formula; system; functional; remark; ⁷Li isotropic hyperfine coupling constant [MHz]; anisotropic ⁷Li hyperfine constant b (A∥ = a + 2b) [MHz]; ⁷Li quadrupole coupling constant (QCC) [MHz]; Voronoi spin population of the atom [electrons]
wurtzite GaN; substitutional Fe on the Ga site paired with substitutional Li on the Ga site, charge +1, spin 3, about Cs symmetry, nucleus: Li with 4 N at 1.97 to 2.20 Å, part of the defect, 3.09 Å from the atom with the most spin; DD-PBE0 on HSE06 geometries; may be spin-contaminated; 0.41; -0.35; 0.25; 0.065